First-principles data

compound, space group, functional, result
RbTi4O8, #8, r2SCAN+U shifted to the HSE06 gap, computed onset above band gap 0.18 eV; onset of direct absorption at 10 per μm 1.29 eV; direct absorption at 589 nm 8.5 per μm; efficiency of an ideal solar cell 0.5 μm thick by direct absorption 24.8 %
Sc4SnSe3, #139, DFT (r2SCAN), mean Bader charge (Sc) 1.59 e; mean Bader charge (Sn) -1.80 e; mean Bader charge (Se) -1.51 e